Calculated properties

1. monoclinic ordered In0.6Al0.4P0.6As0.4 (Cm), point defect P_In× (site 2 of 3), 30-atom supercell, referenced to the pure elements: DFT-LDA (remark: doubtful: it includes the strain energy of another functional's geometry) defect formation enthalpy ΔH_f 2.35 eV
2. monoclinic ordered Si0.5Ge2.5N4 (Pm), point defect V_N× (site 1 of 8), 28-atom supercell, referenced to the pure elements: r2SCAN meta-GGA (remark: doubtful: it includes the strain energy of another functional's geometry) defect formation enthalpy ΔH_f 3.82 eV
3. sinoite (Si2N2O), point defect O_i×, 30-atom supercell, referenced to the pure elements: PBE+D3 (remark: doubtful: it includes the strain energy of another functional's geometry) defect formation enthalpy ΔH_f 1.47 eV
4. orthorhombic CoPt2Cu (Pmmm), point defect V_Pt×, 32-atom supercell, referenced to the pure elements: DFT (PBEsol) defect formation enthalpy ΔH_f 2.12 eV
5. Ta2SiGe (Pmm2), neutral Ta vacancy (next to 4 Ge, 2 Si and 6 Ta), 32-atom cell, from the pure elements: r2SCAN+SOC (remark: doubtful: it includes the strain energy of another functional's geometry) defect formation enthalpy ΔH_f 2.25 eV
6. Pb2SSe (R-3m), neutral S vacancy, under +1.5% of biaxial strain in the (0001) plane ({111} on the underlying cubic axes), 28-atom cell, from the pure elements: DFT (PBEsol) (remark: doubtful) defect formation enthalpy ΔH_f 1.78 eV
7. monoclinic ordered Hf0.5Zr0.5O2 (Pc), point defect Zr_Hf×, 24-atom supercell, referenced to the pure elements: DFT (PBEsol) (remark: doubtful) defect formation enthalpy ΔH_f 0.12 eV
8. SnGe (P21/m), neutral Ge vacancy (next to 1 Ge and 3 Sn), 24-atom cell, Sn-rich: PET-OMat-S (machine-learned potential) defect formation enthalpy ΔH_f 1.62 eV
9. trigonal SnPtS2Se2 (P3m1), point defect Sn_Pt×, 24-atom supercell, referenced to the pure elements: PW91 (remark: doubtful: it includes the strain energy of another functional's geometry) defect formation enthalpy ΔH_f -0.15 eV
10. trigonal TaMoN2 (P-3m1), point defect C_i×, 36-atom supercell, referenced to the pure elements: MACE-MPA-0 (machine-learned potential) defect formation enthalpy ΔH_f 4.62 eV
11. sulvanite-type Cu3TaSe4 (P-43m), point defect Cu_Ta×, 32-atom supercell, referenced to the pure elements: r2SCAN+rVV10 (remark: doubtful: it includes the strain energy of another functional's geometry) defect formation enthalpy ΔH_f 4.30 eV
12. monoclinic ordered In0.5Ga0.5AlO3 (Cm), point defect V_O× (next to 3 Al), 30-atom supercell, referenced to the pure elements: MACE-MPA-0 (machine-learned potential) defect formation enthalpy ΔH_f 6.50 eV
13. trigonal Ti3CN2 (P-3m1), point defect C_N×, 24-atom supercell, referenced to the pure elements: PET-OMAD-S (machine-learned potential) defect formation enthalpy ΔH_f 1.91 eV
14. orthorhombic NbW3Se8 (Pmm2), point defect V_Se× (site 1 of 4), 24-atom supercell, referenced to the pure elements: rVV10 defect formation enthalpy ΔH_f 2.63 eV
15. orthorhombic TaTi3Si4 (Pmmm), point defect V_Ti× (site 3 of 3), 32-atom supercell, referenced to the pure elements: PET-OMat-S (machine-learned potential) defect formation enthalpy ΔH_f 1.88 eV
16. tetragonal ordered In0.5Al0.5Sb (P-4m2), point defect Sb_Al×, 32-atom supercell, referenced to the pure elements: DFT (PBEsol) defect formation enthalpy ΔH_f 1.60 eV
17. monoclinic InGa4AlN6 (Cm), point defect V_Ga× (site 2 of 4), 36-atom supercell, referenced to the pure elements: PET-OMat-S (machine-learned potential) defect formation enthalpy ΔH_f 7.12 eV
18. ScGaAl2N4 (Pm), neutral N vacancy (next to 1 Al, 1 Ga and 2 Sc), under +3% of biaxial strain in the (010) plane ({11-20} on the underlying hexagonal axes), 32-atom cell, from the pure elements: MACE-MPA-0+D3(BJ) (machine-learned potential) defect formation enthalpy ΔH_f 3.85 eV
19. K2NiF4-type Sr2MnO4, point defect Mn_Sr×, 28-atom supercell, referenced to the pure elements: WC (remark: doubtful: it includes the strain energy of another functional's geometry) defect formation enthalpy ΔH_f 4.90 eV
20. monoclinic InGa2As3 (Cm), point defect V_As× (next to 2 Ga and 2 In), 30-atom supercell, referenced to the pure elements: revPBE+D3 (remark: doubtful: it includes the strain energy of another functional's geometry) defect formation enthalpy ΔH_f 2.59 eV
21. monoclinic ordered Sn0.5GeSi1.5N4 (C2), point defect Si_Ge×, 28-atom supercell, referenced to the pure elements: LAK (remark: doubtful: it includes the strain energy of another functional's geometry) defect formation enthalpy ΔH_f -2.42 eV
22. trigonal ordered PbCl0.5I1.5 (P3m1), point defect H_i×, 36-atom supercell, referenced to the pure elements: PBE+D3(BJ) defect formation enthalpy ΔH_f 2.11 eV
23. zincblende GaP, point defect P_Ga×, supercell size: 32 atoms, chemical potential limit: P-rich: MACE-MPA-0+D3(BJ) (machine-learned potential) defect formation enthalpy ΔH_f 1.41 eV
24. Ga3AlN4 (Cmm2), neutral Ga-on-Al antisite, under +1% of biaxial strain in the (110) plane, 32-atom cell, from the pure elements: DFT (PBEsol) (remark: doubtful: it includes the strain energy of another functional's geometry) defect formation enthalpy ΔH_f 1.77 eV